| crystal | space group | system | method | remark | result |
|---|---|---|---|---|---|
| VSi2 (vanadium disilicide) | P6222 | S at a vacancy trap on the Si sublattice, S coordination: 5 V + 7 Si, incl. E_f of the Si vacancy, μ_S from S2(g), μ_Si from elemental Si | RPBE on rescaled r²SCAN geometries | not checked against measurements | heat of solution without zero-point correction 0.51 eV; solution energy E_sol with r²SCAN ZPE 0.54 eV |
| NiSi2 (nickel disilicide) | Fm-3m | F at a vacancy trap on the Si sublattice, F coordinated by 1 Si and 1 Ni, vacancy formation energy included, F from HF releasing H2, removed Si referenced to elemental Si | RPBE on rescaled r²SCAN geometries | not checked against measurements | heat of solution without zero-point correction 2.07 eV; solution energy E_sol with r²SCAN ZPE 2.03 eV |
| amorphous LaAlO3 | - | one He atom, at one cell's lowest site, centred 2.56 Å from the nearest atom of the undisturbed glass, closest contacts He to O 2.62 Å and He to O 2.63 Å | rev-vdW-DF2 on r²SCAN+rVV10 geometries | not checked against measurements; a learned potential made the glass | gas insertion energy E_ins (w.r.t. the free gas, negative for binding) 0.15 eV |
| interstitial Y in amorphous SiOCN containing 11% H | - | q = +1, E_F = E_g/2 above the VBM, average of the lowest-energy sites of all cells | r2SCAN meta-GGA | not checked against measurements; the glass is a bond-switching model | insertion energy relative to bulk Y -1.35 eV; solution energy referenced to the isolated Y atom -5.46 eV |
| IrSi (iridium monosilicide) | Pnma | Mo substitutional on Si | r2SCAN meta-GGA | not checked against measurements | Mo impurity formation energy, referenced to bulk Mo and bulk Si 2.52 eV |
| WN (tungsten mononitride) | Pm-3m | Mg substitutional on W, element-rich limits at μ_i = μ_i(pure element) or where a vacancy formation energy reaches zero, other compounds neglected | PBEsol on r²SCAN geometries | not checked against measurements | Mg impurity formation energy in the W-rich limit, referenced to bulk Mg 1.41 eV; Mg impurity formation energy in the N-rich limit, referenced to bulk Mg 0.32 eV |
| Ir interstitial in a-MgSiO3 | - | q = +3, E_F = E_g/2 above the VBM, average of the lowest-energy sites of all cells | PBEsol on r²SCAN geometries | not checked against measurements; a learned potential made the glass | insertion energy relative to bulk Ir 5.94 eV; solution energy referenced to the isolated Ir atom -2.43 eV |
| CaMgSi2O6 with an amorphous structure | - | one Ar atom, min.-energy site, 1 cell, d(center–nearest atom) = 1.71 Å in pristine glass, min. contact d(Ar···O) = 2.68 Å | rev-vdW-DF2 on r²SCAN+rVV10 geometries | not checked against measurements; a learned potential made the glass; bonds of the glass change | gas insertion energy E_ins (w.r.t. the free gas, negative for binding) 0.90 eV |
| Rh interstitial in a-HfAl2O5 | - | q = +1, E_F = E_g/2 above the VBM, average of the lowest-energy sites of all cells | DD-PBE0 on r²SCAN geometries | not checked against measurements; a learned potential made the glass; the glass settled further in some cells | solution energy referenced to the isolated Rh atom -2.81 eV |
| an extra Ir atom in hydrogenated amorphous silicon carbonitride (SiCN:H) with 21% H | - | charge +2, Fermi level at mid-gap, mean over cells' lowest sites | PBEsol on r²SCAN geometries | not checked against measurements; the glass is a bond-switching model; the guest binds to a flaw of the glass in some cells; the glass settled further in some cells; an electronic state is unsure | insertion energy relative to bulk Ir 1.63 eV; solution energy referenced to the isolated Ir atom -6.75 eV |
| Co interstitial in a-Ta2O5 | - | q = +2, E_F = E_g/2 above the VBM, average of the lowest-energy sites of all cells | PBEsol on r²SCAN geometries | not checked against measurements; a learned potential made the glass | insertion energy relative to bulk Co 0.42 eV; solution energy referenced to the isolated Co atom -5.41 eV |
| WC | P-6m2 | Sc on W's site | RPBE on r²SCAN geometries | not checked against measurements; may not be converged with the cell's size | Sc impurity formation energy, referenced to bulk Sc and bulk W 1.76 eV |
| Ni3Si (trinickel silicide) | Pm-3m | Mg substitutional on Ni | optB86b-vdW on r²SCAN geometries | not checked against measurements | Mg impurity formation energy, referenced to bulk Mg and bulk Ni 0.75 eV |
| Ir interstitial in a-GeO2 | - | q = +1, E_F = E_g/2 above the VBM, average of the lowest-energy sites of all cells | DD-PBE0 on r²SCAN geometries | not checked against measurements; a learned potential made the glass | solution energy referenced to the isolated Ir atom -3.87 eV |
| ZrSi2 (zirconium disilicide) | Cmcm | Cu substitutional on Zr, element-rich limits at μ_i = μ_i(pure element) or where a vacancy formation energy reaches zero, other compounds neglected | optB86b-vdW on r²SCAN geometries | not checked against measurements | Cu impurity formation energy in the Zr-rich limit, referenced to bulk Cu 3.61 eV; Cu impurity formation energy in the Si-rich limit, referenced to bulk Cu 1.60 eV |
| TiTaN2 | I41/amd | V on Ta's site, an ordered alloy | r2SCAN meta-GGA | not checked against measurements | V impurity formation energy, referenced to bulk V and bulk Ta -0.65 eV |